crystal  case  functional  remark  electric quadrupole coupling constant C_Q of the O-17 nucleus [MHz]
amorphous InGaZnO4 (cooled at 3 K/ps)  O atom (bonded to 2 In, 1 Ga and 1 Zn; to 1 In, 1 Ga and 1 Zn without the defect; 2.65 Å from the defect) at an O vacancy holding one H (charge -1; as H on metal; the missing O was bonded to 1 In, 1 Ga and 2 Zn; nearest metals Ga at 1.2 Å, Ga at 1.7 Å, Ga at 2.8 Å, Zn at 3.0 Å and In at 3.3 Å)  HSE06 on r²SCAN geometries  such values missed their lab check; a learned potential made the glass; it may ionize in a larger cell; metals trap two of the electrons, and in HSE06 such forms are almost never as stable as charge +1  -3.08